Simulation summary

| Compound | Symmetry | System | Method | Remark | Energy of substitution [eV] |
|---|---|---|---|---|---|
| WMoS3Te | P3m1 | Bi-on-Te substitution, 1 out of 4 | DFT-PBE | doubtful: it includes the strain energy of another functional's geometry | 1.20 |
| W2CTa | R-3m | In substituting for Ta, 1 in 7 | SevenNet-l3i5 (machine-learned potential) | - | 0.99 |
| fcc indium | - | Cd at a substitutional site, 1 out of 27 | DFT-r2SCAN | - | 0.14 |
| Ge3Si7 | Cm | Ga-on-Si substitution (site 5 of 7), 1 out of 21 | DFT-PBE | doubtful: it includes the strain energy of another functional's geometry | 0.27 |